We ran rSCAN on barium lead oxide (Ba3Pb5O8) [I4mm, no. 107] and found that its direction-averaged hole mass mh (harmonic mean) is 1.891 m_0 and its median energy of optical transitions is 5.357 eV.